DFT results

formula; case; functional; remark; result
overall reaction Pt(PF₃)₄(g) + 4 H₂O₂(g) → Pt(s) + 4 POF₃(g) + 4 H₂O(g); -; r2SCAN+rVV10//rev-vdW-DF2; this method missed its lab check, putting depositions too far uphill; "reaction energy from total electronic energies -14.59 eV; reaction free energy ΔG(T = 200 °C, pi = 1 bar for each gas) -16.51 eV; reaction free energy ΔG(T = 300 °C, pi = 1 bar for each gas) -16.88 eV; reaction free energy ΔG(T = 400 °C, pi = 1 bar for each gas) -17.24 eV"
the reaction Ir(cyclo[CH2CH2CHCHCH2CHCHCH])(Cp)* → Ir(Cp)* + cyclo[CH2CH2CHCHCH2CHCHCH]* on Ir(100); -; harmonic transition-state theory on rev-vdW-DF2; "this method missed its lab check on barriers; a much lower path may exist; an earlier saddle may be higher"; log10 of the reverse rate constant in s⁻¹ at 300 °C, per site at unit coverages -7.2
amorphous In-Ga-Zn-O (In:Ga:Zn = 1:3:6); "O atom (bonded to 2 Ga and 1 Zn; to 2 Ga and 2 Zn without the defect; 2.47 Å from the defect) at an O vacancy (charge 0; the missing O was bonded to 1 Ga and 3 Zn; nearest metals Ga at 1.6 Å, Zn at 1.6 Å, Zn at 2.1 Å, Zn at 2.4 Å and Ga at 3.4 Å)"; DFT (r2SCAN); "not checked against measurements; a learned potential made the glass; with the core hole its sign may differ"; "O 1s binding energy shift in the initial-state approximation, relative to the O mean in the pristine film -0.14 eV; O 1s BE shift (initial state only, same atom, defective minus pristine) -0.10 eV"
interstitial C defect in the near-interface region of an Al₂O₃/4H-SiC(0001) stack; 1.0 Å into the amorphous Al2O3 from interface 1, the Si face, (0001), of 4H-SiC against Al2O3, bonded to 1 O + 1 Si at charge +2, bonded to 1 Al + 1 H + 1 O + 1 Si at charge -2; DFT (r2SCAN); "one site in one model; includes a wider rearrangement of the stack; the same calculation in HSE06 missed its lab check"; "+2/+1 CTL referenced to the 4H-SiC VBM 0.63 eV; +1/0 CTL referenced to the 4H-SiC VBM 1.26 eV"
aqueous conversion of [Sc(C6H5O2)(H2O)6]²⁺ (pentagonal bipyramidal, singlet, ligand bound by 1 phenolic O, protonated at phenolic O) to [Sc(C6H5O2)(H2O)7]²⁺ (dodecahedral, singlet, ligand bound by 1 phenolic O, protonated at phenolic O); "balanced by liquid water; ligand, in any protonation state: catecholate"; r2SCAN-D4/SMD//B3LYP-D4 with no outer waters; not checked against measurements; ΔG° at 25 °C 8.3 kJ mol⁻¹
N vacancy near the interface of SiO2 on Si3N4 (model 2); 6.3 Å from interface 2 in a-Si₃N₄, coordinated by 3 Si; DFT (r2SCAN); "one site in one model; a metastable level in HSE06; the glass itself may hold the carrier; the defect moves or rebonds away from this site; not converged with the cell's size; the same calculation in HSE06 missed its lab check"; "(-1/-2) charge transition level above the VBM of amorphous Si₃N₄ 3.34 eV; (-2/-3) charge transition level above the VBM of amorphous Si₃N₄ 3.42 eV"
bimolecular surface reaction of WBr₅ and AlH₂ adsorbates to WBr₄ and AlH₂Br adsorbates on the (110) face of tungsten; -; RPBE//rev-vdW-DF2; this method puts whole depositions too far uphill; reaction energy at infinite separation of the adsorbed species -1.13 eV
baddeleyite-type hafnium oxide; complex formed by substitutional Al on the Hf site and substitutional In on the Hf site, charge -1, spin 1/2, about C1 symmetry, nucleus: Hf with 7 O at 2.07 to 2.21 Å, 3.13 Å from the atom with the most spin; hybrid DFT (HSE06); "this charge is never the stable one; the isotropic part lacks core polarization"; "principal component of A(¹⁷⁷Hf) with the smallest absolute value -7.19 MHz; ¹⁷⁷Hf principal hyperfine coupling constant (middle by magnitude) -7.45 MHz; ¹⁷⁷Hf A-tensor eigenvalue of largest magnitude -8.27 MHz"
Si0.5Ge0.5(100)-(2×1), with one Cl on each dimer atom; one impact of a neutral 50 eV Ar atom, incident at 55° from the normal, on a line that passes 1.64 Å from Cl 2.0 Å above the top and 1.44 Å from Cl 1.9 Å above the top, slab at 0 K, at the moment of the greatest force on the projectile; PBEsol on r2SCAN geometries; "not checked against measurements; one trajectory, not a mean"; E_pot − E_pot(slab at rest, projectile at ∞) 11.36 eV
cubic cadmium telluride; substitutional Rh on the Cd site; r2SCAN+rVV10; -; "QTAIM charge of the Rh atom with the defect in the +2 charge state 0.00 e; QTAIM charge of the Rh atom with the defect in the 0 charge state 0.12 e; QTAIM charge of the Rh atom with the defect in the -1 charge state -0.03 e"
gas-phase abstraction Cu(P(CH3)3)Cp + OH → Cu(P(CH2)(CH3)2)Cp + H2O; -; transition-state theory with Eckart tunneling on ωB97M-V//ωB97X-D3(BJ); "not checked against measurements; in ωB97M-V at 300 °C it's limited by collisions, so only an upper bound; overstated, as the saddle lies below the reactants"; "log10(k∞/k_coll) at 100 °C 0.0; log10(k∞/k_coll) at 200 °C 0.0; log10(k∞/k_coll) at 300 °C -0.2; log10(k∞/k_coll) at 400 °C -0.4"
beryllium and hafnium co-doped GaN, rocksalt phase, at 4.17% and 4.17% of the cation sites, respectively; zero stress, one Ga₄₄Be₂Hf₂N₄₈ special quasirandom structure (SQS); DFT (r2SCAN); not checked against measurements; unit-cell parameter a 4.238 Å
α-quartz silica; complex formed by substitutional Hf on the Si site and Na at an interstitial site, charge 0, spin 1/2, about C1 symmetry, nucleus: Si with 4 O at 1.58 to 1.64 Å, 3.52 Å from the atom with the most spin; hybrid DFT (HSE06); "this charge is never the stable one; the isotropic part lacks core polarization"; "A_iso(²⁹Si) -7.67 MHz; axial component b of the ²⁹Si hyperfine tensor (A∥ = a + 2b) -0.75 MHz"
Si(110):H (1 H per top Si); etch step (*Si)(*SiH)2SiF + HF(g) + H2O(g) → (*Si)(*SiH)SiF2 + *SiH2 + H2O(g) (HF breaking the Si-Si chain bond, with H2O as the proton's relay), lateral cell size: 1.25 nm²; HSE06-D3(BJ)//r2SCAN+rVV10; its k-points omit Γ, so the gap may be too wide; vacuum-aligned lowest unoccupied level of the product slab, free of gaseous products -3.26 eV
zb-AlN:Ga,Lu with Ga on 16.7% and Lu on 16.7% of cation sites; zero stress, one Al₃₂Ga₈Lu₈N₄₈ special quasirandom structure (SQS); r2SCAN+rVV10; -; "ECN(N) 3.8; d_mean(N), bond length 1.934 Å"
interstitial O atom in the vicinity of the a-HfO₂/a-InGa₃Zn₂O₈ interface; 3.4 Å from interface 2 in a-HfO₂, coordinated by 2 Hf and 1 O in the +2 charge state and by 3 Hf in the -2 charge state; hybrid DFT (HSE06); "one site in one model; this method missed its lab check"; isotropic hyperfine coupling constant A_iso of the 17O nucleus with the most spin density, charge state +1 -42.8 MHz